compound, case, theory, remark, result
interstitial O at the asymmetric 35.4° grain boundary (1 -4 1)/(-11 -4 5) (Σ27) in fcc Cu, "site ranked 12 of 91 from the most stable by a learned potential, 1.23 solute atoms per nm²", r²SCAN, not checked against measurements; the solute changed the boundary's structure, segregation energy from its most stable site in bulk Cu (negative if bound) -0.97 eV
gaseous Si(SiCl3), name: (trichlorosilyl)silicon, binary-encounter-Bethe (BEB) theory on Hartree-Fock orbitals with an ωB97M-V threshold, not checked against measurements, "electron-impact ionization rate coefficient (Maxwellian electrons, kT = 2 eV) 7.7e-16 m³/s; electron-impact ionization rate coefficient (Maxwellian electrons, kT = 3 eV) 4.8e-15 m³/s; electron-impact ionization rate coefficient (Maxwellian electrons, kT = 5 eV) 2.6e-14 m³/s; electron-impact ionization rate coefficient (Maxwellian electrons, kT = 10 eV) 1.2e-13 m³/s"
clean platinum (111) surface, "reaction MoCl5 → MoCl4* + Cl* at a full inhibitor layer of trimethoxy(propyl)silane (bound by Si(nPr)(OMe)3 → SiC6H15O3* + ½ H2; 1.8 per nm²), less one molecule per cell,, lateral cell area 1.67 nm², under 10 Pa of gas", transition-state theory on r2SCAN+rVV10, not checked against measurements; with estimated vibrations, "Arrhenius activation energy of the reaction from the adsorbed state (400 °C) 0.26 eV; log10 of the prefactor of the reaction from the adsorbed state in s⁻¹ (400 °C) 13.2; log10 of the rate constant of the reaction from the adsorbed state in s⁻¹ (400 °C) 11.3; log10 of the reverse rate constant in s⁻¹ (400 °C) 11.0; log10 of the forward rate per site in s⁻¹, ignoring the reverse reaction (400 °C) 4.1"
gaseous SbMe2Ph, -, PBE0-D3(BJ), -, dipole moment 0.70 D; HOMO energy -6.56 eV; calculated HOMO-LUMO gap 5.92 eV; zero-point energy 428.0 kJ/mol; standard entropy at 298 K 431 J/(mol K); harmonic wavenumber of the strongest infrared band 746 cm-1